Calculated properties

CCSD(T)//ωB97X-D3(BJ) run on gas-phase dissociative electron attachment e⁻ + SnMe(OMe)2 → Sn(OMe)2⁻ + CH3 (remark: not checked against measurements) finished: thermochemical threshold energy at 0 K = 0.06 eV
ωB97M-V//ωB97X-D3(BJ) run on gas-phase dissociative ionization e⁻ + ScCl3(PMe3) → ScCl3⁺ + PMe3 + 2 e⁻ (remark: not checked against measurements) finished: thermochemical threshold energy at 0 K = 12.47 eV
r2SCAN-D4//ωB97X-D3(BJ) run on dissociative electron ionisation of an isolated Cr(CO)4(PF3) molecule into Cr(CO)3(PF3)⁺, neutral CO and 2 outgoing electrons (remark: not checked against measurements; a ground state's spin is unsure) finished: thermochemical threshold energy at 0 K = 9.52 eV
ωB97M-V//ωB97X-D3(BJ) run on gas-phase dissociative ionization e⁻ + Si(NMe2)(OEt) → Si(OEt) + NMe2⁺ (rearranged) + 2 e⁻ (remark: not checked against measurements) finished: thermochemical threshold energy at 0 K = 9.75 eV
ωB97M-V//ωB97X-D3(BJ) run on gas-phase dissociative electron attachment e⁻ + WCl5(NMe3) → WCl4(NMe3)⁻ + Cl (remark: not checked against measurements; far from the other functionals) finished: thermochemical threshold energy at 0 K = 0.35 eV
CCSD(T)//ωB97X-D3(BJ) run on gas-phase reaction e + WCl4Br → WCl4 + Br⁺ + 2e (remark: not checked against measurements; some of this molecule's thresholds have a large triples correction) finished: thermochemical threshold energy at 0 K = 13.78 eV
r2SCAN-D4//ωB97X-D3(BJ) run on dissociative electron ionisation of an isolated Mn(NH2)(CO)3 molecule into Mn(CO)3⁺, neutral NH2 and 2 outgoing electrons (remark: not checked against measurements) finished: thermochemical threshold energy at 0 K = 10.73 eV
PBE0-D3(BJ)//ωB97X-D3(BJ) run on gas-phase ion-pair formation e⁻ + B(NMe2) → B⁻ + NMe2⁺ (rearranged) + e⁻ (remark: not checked against measurements) finished: thermochemical threshold energy at 0 K = 10.53 eV
B2GP-PLYP-D3(BJ)//ωB97X-D3(BJ) run on gas-phase dissociative electron attachment e⁻ + Nb(O)H(OiPr)2 → Nb(O)H(OiPr)⁻ + OiPr (remark: not checked against measurements; a ground state's spin is unsure) finished: thermochemical threshold energy at 0 K = 4.11 eV
r2SCAN-D4//ωB97X-D3(BJ) run on gas-phase ion-pair formation e⁻ + AlCl2(NMe2) → AlCl2⁻ + NMe2⁺ (rearranged) + e⁻ (remark: not checked against measurements) finished: thermochemical threshold energy at 0 K = 7.59 eV
PBE0-D3(BJ)//ωB97X-D3(BJ) run on dissociative electron attachment to gas-phase Cr(CO)5(NH3) producing Cr(CO)4(NH3)⁻ and CO (remark: not checked against measurements) finished: thermochemical threshold energy at 0 K = 0.44 eV
ωB97M-V//ωB97X-D3(BJ) run on the gas-phase dissociative electron attachment e⁻ + WOCl4(thf) → WCl4(thf)⁻ + O, thf: tetrahydrofuran (remark: not checked against measurements; far from the other functionals) finished: thermochemical threshold energy at 0 K = 3.65 eV
PBE0-D3(BJ)//ωB97X-D3(BJ) run on the gas-phase dissociative ionization e⁻ + BMe2(acac) → BMe(acac) + CH3⁺ + 2 e⁻, acac: acetylacetonato (remark: not checked against measurements) finished: thermochemical threshold energy at 0 K = 12.16 eV
r2SCAN-D4//ωB97X-D3(BJ) run on gas-phase dissociative ionization e⁻ + SbH2(SMe) → SbH2 + SMe⁺ (rearranged) + 2 e⁻ (remark: not checked against measurements) finished: thermochemical threshold energy at 0 K = 10.26 eV
PBE0-D3(BJ)//ωB97X-D3(BJ) run on gas-phase dissociative ionization WOCl4(py) + e⁻ → WOCl3(py) + Cl⁺ + 2 e⁻, py: pyridine (remark: not checked against measurements) finished: thermochemical threshold energy at 0 K = 15.39 eV
r2SCAN-D4//ωB97X-D3(BJ) run on the gas-phase dissociative electron attachment e⁻ + P(SMe)3 → P(SMe)2⁻ + SMe (remark: not checked against measurements) finished: thermochemical threshold energy at 0 K = 0.88 eV